## In6As5Sb (space group Pmm2, #25)
optB88-vdW results
remark: doubtful: it includes the strain energy of another functional's geometry
heat of formation: -0.17 eV atom⁻¹

## BeCs4Sb2 (space group R-3m, #166)
PBEsol results
heat of formation: -0.36 eV atom⁻¹

## Sn2Pb2SeTe3 (space group R3m, #160)
r2SCAN+SOC results
heat of formation: -0.37 eV atom⁻¹

## AuAlS2 (space group P42/m)
PBEsol results
heat of formation: -0.65 eV atom⁻¹

## Zn4SiGeO8 (space group F-43m, #216)
PBEsol results
heat of formation: -1.80 eV atom⁻¹

## SrCaMgAs2 (space group Cmc21)
PET-OMat-S+D3(BJ) (machine-learned potential) results
heat of formation: -1.11 eV atom⁻¹

## PbSrNa2Cl6 (space group R3, #146)
PBEsol results
heat of formation: -1.85 eV atom⁻¹

## SnInZnBa (space group R3m, #160)
AM05 results
heat of formation: -0.31 eV atom⁻¹

## Mg2SiTe4 (space group I-42m, #121)
LDA results
heat of formation: -0.43 eV atom⁻¹

## CuRuTi4 (space group P4/mmm, #123)
HSE06 results
heat of formation: -0.36 eV atom⁻¹

## Zn3Mg2S2SeTe2 (space group Cm, #8)
PBEsol results
heat of formation: -0.78 eV atom⁻¹

## Ga5InSb6 (space group Pmm2, #25)
PET-OMat-S (machine-learned potential) results
heat of formation: -0.13 eV atom⁻¹